Computed values

| Crystal | Space group | Case | Functional | Remark | Surface energy [J/m2] |
|---|---|---|---|---|---|
| (10-10)-oriented Hf3Sb2S3 surface | P-62m, #189 | 12.5 Å thick | vdW-DF-cx | doubtful: it includes the strain energy of another functional's geometry | 1.37 |
| (0001)-oriented MoAlSi surface | P3212, #153 | 4.4 Å thick | PET-MAD-S 1.6 (machine-learned potential) | - | 2.26 |
| Cd2Zn3S5 | R3m | (11-20) surface, 4.0 Å film | rev-vdW-DF2 | doubtful: it includes the strain energy of another functional's geometry | 0.43 |
| (010)-oriented copper silver sulfide surface | Cmcm, #63 | 10.3 Å thick | GGA-PBE | - | 0.27 |